Calculated properties

With optB86b-vdW, we obtain for ZrSSe stacked AbC BaC on a ZrS2 layer, its Se side down and S side up (Se-Zr-S) (stacking listed bottom to top, anions in uppercase, layers strained to a common in-plane lattice constant) (remark: not checked against measurements; sensitive to the choice of valence shells) an energy difference relative to the AbC AcB stacking configuration of 3.11 meV per unit cell and an interlayer gap Δz between the interfacial atomic planes of 3.044 Å.

With HSE06-D3(BJ) on r2SCAN+rVV10 geometries, we obtain for ZrSSe on SnS2 with the S plane at the interface (S-Zr-Se upward), AbC CbA stacking (stacking listed bottom to top, anions in uppercase, layers strained to a common in-plane lattice constant) (remark: not checked against measurements; sensitive to the layer spacing, which this method didn't relax) an energy difference relative to the AbC AcB stacking configuration of 98.46 meV per unit cell.